| crystal | symmetry | system | method | remark | principal ¹⁷O hyperfine value (smallest in size) [MHz] | principal ¹⁷O hyperfine value (middle in size) [MHz] | principal ¹⁷O hyperfine value (largest in size) [MHz] | core-polarization part of the isotropic ¹⁷O hyperfine coupling [MHz] |
|---|---|---|---|---|---|---|---|---|
| monoclinic ZrO$_{2}$ | P2$_{1}$/c, monoclinic | substitutional lead impurity at the zirconium site (Pb$_\text{Zr}$), charge +1, spin 1/2, about C1 symmetry, nucleus: O with 2 Zr at 2.08 to 2.13 Å, 1 O at 2.31 Å and 1 Pb at 2.49 Å, with the most spin | HSE06 hybrid DFT | - | 34.8 | 36.4 | -224 | 74.5 |
| β-Ga$_{2}$O$_{3}$ | - | substitutional titanium impurity at the gallium site complexed with a substitutional aluminum impurity at the gallium site (Ti$_\text{Ga}$–Al$_\text{Ga}$), charge 0, spin 1/2, on the Ga site with 6 O at a mean 2.00 Å and the Ga site with 6 O at a mean 2.00 Å, about C1 symmetry, nucleus: O with 2 Ga at 1.82 to 1.93 Å and 1 Ti at 2.01 Å, 2.01 Å from the atom with the most spin | HSE06 hybrid DFT | - | 0.89 | 6.65 | 8.16 | -0.26 |
| hexagonal La$_{2}$O$_{3}$ | P$\bar{3}$m1, trigonal | substitutional nitrogen impurity at the oxygen site complexed with a substitutional germanium impurity at the lanthanum site (N$_\text{O}$–Ge$_\text{La}$), charge +3, spin 1/2, on the O site with 4 La at a mean 2.39 Å, about C1 symmetry, nucleus: O with 5 La at 2.42 to 2.99 Å, 3.08 Å from the atom with the most spin | HSE06 hybrid DFT | - | -1.95 | -1.99 | -15.4 | 3.77 |
| α-Al2O3 | R-3c | interstitial Pt, charge +1, spin 1/2, about C1 symmetry, nucleus: O with 4 Al at 1.91 to 2.06 Å and 1 Pt at 2.23 Å, 2.23 Å from the atom with the most spin | HSE06 hybrid DFT | - | -51.2 | -51.2 | -93.4 | 10.8 |
| MgO | - | oxygen vacancy complexed with a substitutional titanium impurity at the magnesium site (V$_\text{O}$–Ti$_\text{Mg}$), charge 0, spin 1, about C4v symmetry, nucleus: O with 6 Mg at 2.09 to 2.12 Å, 3.59 Å from the atom with the most spin, mean of 4 alike | HSE06 hybrid DFT | - | -1.74 | -1.79 | -3.93 | 0.36 |
| ordered Hf$_{0.5}$Zr$_{0.5}$O$_{2}$ | Pc, monoclinic | substitutional tantalum impurity at the hafnium site (Ta$_\text{Hf}$), polar orthorhombic phase, Hf and Zr in alternate (001) planes, charge -2, spin 1/2, about C1 symmetry, nucleus: O with 1 Ta at 2.06 Å, 1 Hf at 2.13 Å and 1 Zr at 2.15 Å, 2.06 Å from the atom with the most spin | HSE06 hybrid DFT | this charge is never the stable one | 3.47 | 4.46 | -7.36 | 1.85 |
| alpha-quartz SiO2 | P3221 | P on Si's site next to Sn on Si's site, charge 0, spin 1/2, about C1 symmetry, nucleus: O with 1 Si at 1.59 Å and 1 Sn at 1.96 Å, 1.96 Å from the atom with the most spin | HSE06 hybrid DFT | - | -49.6 | -49.8 | -75.8 | 5.91 |
| monoclinic HfO2 | P21/c | Y on Hf's site next to interstitial H, charge +1, spin 1/2, about C1 symmetry, nucleus: O with 2 Hf at 2.14 to 2.17 Å and 1 Y at 2.39 Å, with the most spin | HSE06 hybrid DFT | - | 75.3 | 75.8 | -282 | 101 |
| rutile SnO2 | P42/mnm | Cd on Sn's site, charge -1, spin 1/2, about C2h symmetry, nucleus: O with 2 Sn at 2.01 Å and 1 Cd at 2.16 Å, 3.05 Å from the atom with the most spin, mean of 2 alike | HSE06 hybrid DFT | - | -8.43 | -9.11 | -54.0 | 12.7 |
| rutile TiO$_{2}$ | P4$_{2}$/mnm, tetragonal | substitutional osmium impurity at the titanium site (Os$_\text{Ti}$), charge +2, spin 1, about C2h symmetry, nucleus: O with 1 Os at 1.95 Å and 2 Ti at 2.00 to 2.01 Å, 1.95 Å from the atom with the most spin, mean of 2 alike | HSE06 hybrid DFT | - | -5.87 | 8.04 | -14.3 | 8.59 |
| antiferrodistortive SrTiO$_{3}$ | - | substitutional rhodium impurity at the titanium site (Rh$_\text{Ti}$), charge +1, spin 1, about C1 symmetry, nucleus: O with 1 Rh at 1.86 Å, 1 Ti at 2.16 Å and 2 Sr at 2.69 Å, 1.86 Å from the atom with the most spin | HSE06 hybrid DFT | some of the distortion may be the host's own | 15.1 | -25.8 | -26.9 | 22.9 |
| hafnon (HfSiO$_{4}$) | - | hydrogen interstitial complexed with a substitutional fluorine impurity at the oxygen site (H$_\text{i}$–F$_\text{O}$), charge -1, spin 1/2, about C1 symmetry, nucleus: O with 1 Si at 1.61 Å and 2 Hf at 2.20 Å, 2.2 Å from the atom with the most spin | HSE06 hybrid DFT | this charge is never the stable one | -1.96 | 3.75 | 4.08 | 0.67 |
| ZnO | - | substitutional nitrogen impurity at the oxygen site complexed with a substitutional copper impurity at the zinc site (N$_\text{O}$–Cu$_\text{Zn}$), charge -1, spin 1/2, about C3v symmetry, nucleus: O with 4 Zn at 1.95 to 2.03 Å, 4.91 Å from the atom with the most spin, mean of 3 alike | HSE06 hybrid DFT | - | -4.55 | -4.59 | -7.37 | 0.59 |
| cubic In$_{2}$O$_{3}$ | - | oxygen self-interstitial complexed with a substitutional tin impurity at the indium site (O$_\text{i}$–Sn$_\text{In}$), charge 0, spin 1/2, on the In site with 6 O at a mean 2.19 Å, about C1 symmetry, nucleus: O with 4 In at 2.08 to 2.25 Å, 2.52 Å from the atom with the most spin | HSE06 hybrid DFT | this charge is never the stable one | -1.53 | -1.77 | -16.3 | 3.76 |
| α-quartz GeO$_{2}$ | P3$_{1}$21, trigonal | substitutional fluorine impurity at the oxygen site complexed with a substitutional aluminum impurity at the germanium site (F$_\text{O}$–Al$_\text{Ge}$), charge -1, spin 1/2, about C1 symmetry, nucleus: O with 2 Ge at 1.73 to 1.76 Å, 3.29 Å from the atom with the most spin | HSE06 hybrid DFT | this charge is never the stable one | -11.5 | -11.6 | -14.0 | 0.24 |